{"compound": "amorphous InGaZnO4", "system": "Zn atom (bonded to 4 O; 3.31 Å from the defect) at an O vacancy (charge 0; the missing O was bonded to 2 In, 1 Ga and 1 Zn; nearest metals In at 2.1 Å, Zn at 2.2 Å, In at 2.3 Å, Ga at 2.4 Å and Zn at 3.3 Å)", "method": "LAK on r2SCAN geometries", "remark": "such values missed their lab check; a learned potential made the glass", "zinc-67 quadrupolar coupling C_Q [MHz]": 21.9}